First-principles data

Task: estimate the r2SCAN+rVV10 result for CF2 on hydroxylated α-Al2O3(0001) with 15.3 bridging OH per nm² (associative (non-dissociative) adsorption at 0.73 nm⁻²).
Answer: deformation energy of the surface 0.55 eV, deformation energy of the adsorbate 0.29 eV, interaction energy of the deformed adsorbate and surface -1.53 eV, nonlocal dispersion term of the adsorption energy -0.20 eV, zero-point energy change on adsorption 0.07 eV and highest harmonic wavenumber of the adsorbate 1064 cm-1

Task: estimate the r2SCAN+rVV10 result for GaEt3 adsorbed on bare monoclinic HfO2(-111) (coverage 0.76 per nm², intact).
Answer: deformation energy of the surface 0.31 eV, deformation energy of the adsorbate 0.59 eV, interaction energy of the deformed adsorbate and surface -2.81 eV and nonlocal dispersion term of the adsorption energy -0.68 eV